Computed values

Q: What does HSE06 give for Sr₃CaS₃O (space group P4/mmm)?
A: The formation energy per atom is -2.26 eV per atom.